DFT results

Q: What does DFT-HSE06 give for Pd at an interstitial site in zinc-blende gallium antimonide (remark: a lower state may be missing; a further charge may be stable; this method missed its lab check)?
A: The sole stable charge state is 0.00 e.

Q: What does DFT-r2SCAN give for iridium diffusion in the Rh lattice (remark: this method missed its lab check)?
A: The vacancy-mediated migration barrier of substitutional Ir on Rh sites, as an Ir–vacancy pair is 2.29 eV.

Task: estimate the DFT-HSE06 result for a Bi substitutional on Hf in monoclinic hafnium oxide (charge 0, spin 1/2, about C1 symmetry, nucleus: O with 3 Hf at 2.15 to 2.22 Å, 1 Bi at 2.26 Å and 1 O at 2.47 Å, 2.26 Å from the atom with the most spin) (remark: this charge is never the stable one).
Answer: smallest-magnitude principal value of the ¹⁷O hyperfine tensor -36.4 MHz, intermediate-magnitude principal value of the ¹⁷O hyperfine tensor -36.5 MHz, ¹⁷O HFC principal value Aii (greatest in magnitude) -104 MHz and core contribution to the ¹⁷O Fermi contact term 18.6 MHz

Task: estimate the HSE06 on r²SCAN geometries result for an O atom (bonded to 2 In and 2 Ga; 3.08 Å from the defect) at an O vacancy holding one H (charge +1; as H on metal; the missing O was bonded to 2 In and 2 Ga; nearest metals In at 2.1 Å, Ga at 2.2 Å, Ga at 2.4 Å, In at 2.5 Å and Zn at 2.9 Å) in amorphous In-Ga-Zn-O (In:Ga:Zn = 2:3:1) (remark: such values missed their lab check; a learned potential made the glass).
Answer: ¹⁷O NMR quadrupolar coupling parameter C_Q 3.51 MHz

Q: What does RPBE//rev-vdW-DF2 give for the reaction ScCp3* → ScCp2* + (Cp)* on Al/Sc-terminated Al3Sc(111) precovered with 2.5 (Cp) per nm² (2.03 nm² cell) (remark: any barrier to entering the layer is left out; only an estimate, as no saddle converged)?
A: The transition-state energy relative to the gas-phase reactant is 1.65 eV.

Task: estimate the optB88-vdW//rev-vdW-DF2 result for the reaction SiHCl₃* → SiCl₃* + H* on Si-terminated TaSi₂(101̄2) precovered with 3.9 N(CH₃)₂ per nm² (1.53 nm² cell) (remark: the same calculation in rev-vdW-DF2 missed its lab check on clean surfaces' barriers; the barrier may be too low, as DFT didn't follow the whole path).
Answer: ETS − EIS, with the adsorbed reactant as initial state 1.23 eV and transition-state energy relative to the gas-phase reactant 0.75 eV

Task: estimate the HSE06 on r²SCAN geometries result for an O atom (bonded to 1 In, 1 Ga and 1 Zn at 1.82 to 2.08 Å) in amorphous In-Ga-Zn-O (In:Ga:Zn = 1:4:1) (defect-free, quenched sample 8) (remark: such values missed their lab check; a learned potential made the glass).
Answer: ¹⁷O NMR quadrupolar coupling parameter C_Q 5.00 MHz

Task: estimate the DFT-HSE06 result for an O vacancy with added 2 H near the interface of amorphous HfO2 on amorphous SiO2 (2.7 Å into the amorphous HfO2 from interface 1) (remark: one site in one model).
Answer: net spin magnetic moment in charge state -1 1 μ_B and max. Hirshfeld spin per atom (Hf, q = -1) 0.41 μ_B

Q: What does rev-vdW-DF2 give for the band of the Si-O stretch of O bonded to Hf and Si (mixed with the Hf-O stretch of O bonded to Hf and Si; one mode per cell) at the reacting site after the step O-HfCl3* + H2Se → O-HfCl2(SeH)* + HCl (earlier: HfCl4 binds at O-H and loses Cl as HCl) on (101)-oriented alpha-cristobalite SiO₂ with 4.9 Q3 Si-OH surface sites per nm² (1.6 nm² cell) (remark: not checked against measurements; the product may have lower forms)?
A: The out-of-plane IR intensity per cell is 260 km/mol.

Task: estimate the DFT-HSE06 result for a regular Al-O bond near the interface of Al₂O₃-covered InAs(001) (In-terminated) (2.4 Å into the amorphous Al2O3 from interface 1, the upper cation-terminated (001) face of InAs against Al2O3, total charge 0, reaction: among the atoms of Al-O + H2, a step that breaks O-Al, O-Al, Al-O, Al-O, Al-O, Al-O and H-H and forms In-H, Al-O, Al-O, O-Al and O-H) (remark: one path at one site in one model; a more direct path may be much lower; an end point may not be fully relaxed; HSE06 and r2SCAN have different tops; not checked against measurements).
Answer: ΔETS vs. neutral site + H₂(g) 0.96 eV

Q: What does DFT-HSE06 give for a Sc–H defect pair (Sc(Al)–Hᵢ) in wurtzite aluminum nitride (in its lowest form at each charge) (remark: not checked against measurements)?
A: The formation energy relative to the unstrained crystal at -1.5% hydrostatic volume strain, charge +1, Fermi energy at the valence band edge is 176 meV, the formation energy relative to the unstrained crystal at +1.5% hydrostatic volume strain, charge +1, Fermi energy at the valence band edge is -172 meV, the strain-induced shift in formation energy under -2% in-plane biaxial strain on (001), q = +1, EF = E_VBM is 231 meV, the strain-induced shift in formation energy under +2% in-plane biaxial strain on (001), q = +1, EF = E_VBM is -241 meV, the strain-induced shift in formation energy for the lowest-energy defect orientation, uniaxial stress along [100], -1% strain, q = +1, EF = E_VBM is 32 meV and the strain-induced shift in formation energy for the lowest-energy defect orientation, uniaxial stress along [100], +1% strain, q = +1, EF = E_VBM is -50 meV.

Task: estimate the optB86b-vdW on r²SCAN geometries result for vacancy-assisted Pt migration in Nb₄N₃ (I4/mmm, #139) (on Nb's site, paired with a vacancy of Nb) (remark: the same calculation in r2SCAN missed its lab check).
Answer: extrinsic diffusion activation energy (fixed vacancy concentration) 2.91 eV